Sc2Zr2Tl2C3 (space group P-3m1); DFT-r2SCAN; density ρ: 7.81 g/cm³; E_compound − E_competing phases: 2 meV atom⁻¹; atomisation energy per atom: 5.88 eV atom⁻¹; D(EF): 0.16 per eV per atom
CoAsS (space group P213), (100) surface, no spin; r²SCAN+rVV10; VBM depth below vacuum: 5.30 eV
RuSi (space group Pnma); r²SCAN+rVV10; average volume per atom: 13.3 Å^3/atom
GaGeS (space group R-3m); DFT-HSE06; theoretical direct gap Eg^dir: 0.69 eV; theoretical SOC-corrected band gap: 0.58 eV